DFT results

* A15 Mo3Ge [Pm-3n], Sr substituting for Mo, 1 in 24: HISS density of states within about 0.4 eV of the Fermi level 0.382 states/eV per atom
* TiBi2FeO6 [R3], neutral Bi vacancy (site 2 of 2), 30-atom cell, from the pure elements: HSE06 (remark: doubtful) formation energy 0.63 eV
* Bi2InSe4I [#12], neutral vacant selenium site (Va_{Se}) (next to 2 Bi and 1 In), 24-atom cell, from the pure elements: PBEsol formation energy 1.71 eV
* ZrTi4NbN6 [#156]: r2SCAN density of states within about 0.4 eV of the Fermi level 0.405 states/eV per atom
* stannite copper iron tin sulfide, (100) surface plane, 5.4 Å film: PBEsol (remark: not the ground state) magnetic moment 0.47 μB per atom
* SrAg2InGa [#44], (010) surface plane, 6.7 Å film: r²SCAN+SOC density of states within about 0.2 eV of the Fermi level 0.429 states/eV per atom
* Ti2Ru [#63], (110) surface plane, 8.9 Å film: WC density of states within about 0.2 eV of the Fermi level 1.023 states/eV per atom
* La2FeRhGe4 [#6]: SCAN+rVV10 density of states within about 0.4 eV of the Fermi level 0.425 states/eV per atom
* zinc metasilicate [#72], iron at the silicon position (Fe_{Si}), 1 in 8: PBEsol calculated widest gap near the Fermi level 0.754 eV, calculated gap between filled and empty levels 0.261 eV
* Zr3Ti3GeSi2 [#189]: HSE06 calculated band gap 0.00 eV
* cadmium selenide [#136], (001) surface plane, 4.3 Å film: HSEsol calculated band gap 3.18 eV; vs experiment: bulk CdSe (hexagonal): band gap 1.75 eV (A valence band)
* Si3Ge2C [#36]: GFN1-xTB (tight binding) volume 18.1 Å³ per atom
* Y4CS3 [I4/mmm], (100) surface, 13.4 Å film: vdW-DF3-opt2 density of states within about 0.2 eV of the Fermi level 0.375 states/eV per atom
* In2Al4P5As [#156]: PBEsol bulk modulus 77 GPa
* D03 Fe3Ga, titanium at the gallium position (Ti_{Ga}), 1 in 8: PBEsol (remark: doubtful) substitution energy -0.34 eV
* LiCrGe2O6 [C2/c], (001) surface, 10.2 Å film: PBEsol ionization energy 5.55 eV